Calculated properties

Formula, Symmetry, System, Method, Result
PdAu2Cu4Sn5, P3m1, "neutral palladium-on-tin antisite (site 5 of 5), calculated in a cell of 36 atoms", LDA, density of electronic states g(E) within roughly 0.4 eV on either side of the Fermi level 0.412 states/eV per atom
Pd6Ag5Sn, P2/m, "neutral tin-on-silver antisite (next to 2 Ag, 8 Pd and 2 Sn), calculated in a cell of 24 atoms", GAM, density of electronic states g(E) within roughly 0.4 eV on either side of the Fermi level 0.311 states/eV per atom
Y2CrAgC, P4/mmm, "substitutional zirconium on the yttrium site, 1-in-12 replacement", r2SCAN, density of electronic states g(E) within roughly 0.4 eV on either side of the Fermi level 0.402 states/eV per atom; spin polarization near the Fermi level -4.50 %; net μ_spin per cell 15.33 μ_B; maximum spin magnetic moment on a single atom 2.514 μ_B
Ta2MoW2CrN6, C2/m, -, r2SCAN, density of electronic states g(E) within roughly 0.4 eV on either side of the Fermi level 0.386 states/eV per atom; formation energy referenced to the C2/m phases of Ta2Mo3CrN6 and Ta2W3CrN6 3.668 meV per atom
Nb6MoMn, Cmmm, -, LAK, density of electronic states g(E) within roughly 0.4 eV on either side of the Fermi level 0.848 states/eV per atom
Y3Pd2Si3, P21/m, -, r2SCAN, density of electronic states g(E) within roughly 0.4 eV on either side of the Fermi level 0.379 states/eV per atom
Ni2ZnPb4, C2/m, -, LDA, density of electronic states g(E) within roughly 0.4 eV on either side of the Fermi level 0.502 states/eV per atom
La4GeAsS2, P2/m, -, HSE06, density of electronic states g(E) within roughly 0.4 eV on either side of the Fermi level 0.224 states/eV per atom
Y3Co2Sn3, P-1, "substitutional bismuth on the tin site (3-fold site), 1-in-12 replacement", r2SCAN, density of electronic states g(E) within roughly 0.4 eV on either side of the Fermi level 0.621 states/eV per atom
Ba9SrCa2, P4/mmm, "neutral carbon at an interstitial site, calculated in a cell of 24 atoms", PBEsol, density of electronic states g(E) within roughly 0.4 eV on either side of the Fermi level 1.449 states/eV per atom
LaCo4B4, P42/n, -, PBEsol, density of electronic states g(E) within roughly 0.4 eV on either side of the Fermi level 0.546 states/eV per atom
LaCu2GeSi, I4mm, -, r2SCAN+rVV10, density of electronic states g(E) within roughly 0.4 eV on either side of the Fermi level 0.269 states/eV per atom